Simulation summary

Calculations on a free-standing 1.84 nm thick (010) film of NiSi [Pnma] (11 atomic layers, with 3.5 H atoms/nm² adsorbed in an ordered layer on the top face) with RPBE on rescaled r2SCAN geometries yield a N(EF) per atom of the conductor of 0.351 states/(eV atom). Calculations on SiCl2CH2CHCH2 surface species on a CoSi2(111) slab with silicon termination with optB88-vdW//rev-vdW-DF2 (remark: the same calculation in rev-vdW-DF2 missed its lab check) yield a formation energy referenced to gas-phase CH4, SiH4, HCl and H2 of -0.14 eV. With PBE0-D3(BJ) on r2SCAN+rVV10 geometries, we obtain for the reaction Si-N + HBr → Si-Br + H-N of one molecule with one Si-N bond in Si2N2O (amorphous) (reaction at one 1.87 Å bond selected for a low product state, where the attacked Si has 1 O and 3 N ligands and the departing N binds 3 Si at 89° and 153° to that bond) (remark: the same calculation in r2SCAN+rVV10 missed its lab check on reaction energies; a learned potential made the glass) a reaction energy relative to the gas-phase molecule and the pristine glass (negative = exothermic) of -1.22 eV. Calculations on a pair made of carbon substituting for nitrogen and germanium substituting for silicon in β-silicon nitride (charge +1, on the N site with 3 Si at 1.73 Å, atom: N with 2 Si at 1.72 to 1.73 Å and 1 Ge at 1.82 Å, 1.8 Å from the defect) with HSE06 ΔSCF on r2SCAN geometries (remark: such values missed their lab check) yield a N 1s core-level shift relative to the same site in the perfect crystal of 0.50 eV and a ΔEB(N 1s) relative to the perfect-crystal N site average of 0.60 eV. With DFT-HSE06, we obtain for a stack of monoclinic ZrO2(010) between TiN(001) electrodes with 5.5 more O per nm² (the stack's interface 1) (remark: one small model of the interface; this method failed its lab check on electron barriers) a hole barrier height from the Fermi level to the oxide VBM of 3.53 eV. With r2SCAN+rVV10//rev-vdW-DF2, we obtain for the dissociation of adsorbed H2 into 2 H adatoms on Ru(0001) with C2H5 preadsorbed at 3.9 nm⁻² (surface cell area 1.02 nm²) (remark: the same calculation in rev-vdW-DF2 missed its lab check on clean surfaces' barriers) a reverse reaction barrier with respect to separately adsorbed products of 0.75 eV, an apparent activation energy relative to the gas-phase reactant of -0.41 eV and a change in transition-state energy from the clean surface, with both energies relative to the gas of 0.26 eV. With r2SCAN-D4//ωB97X-D3(BJ), we obtain for the gas-phase dissociative ionization e⁻ + Pd(acac)2 → Pd(acac) + acac⁺ (rearranged) + 2 e⁻ (acac: acetylacetonato) (remark: not checked against measurements) a thermodynamic threshold (T = 0 K) of 12.22 eV. Calculations on a surface Co atom (bonded to 9 Co, and to F of the adsorbate; level with the adsorbate-free surface's top heavy atom; one of 6 alike) beside reacted NF3 (split into N (on Co) and 3 × F (on Co)) on bare Co(0001) (coverage 1.19 per nm²) with r2SCAN+rVV10 (remark: other products may be lower) yield a min. Co-Co bond distance of 2.40 Å, a largest bonded Co–Co distance of 2.57 Å and a substrate–adsorbate bond distance d(Co–F) of 2.01 Å.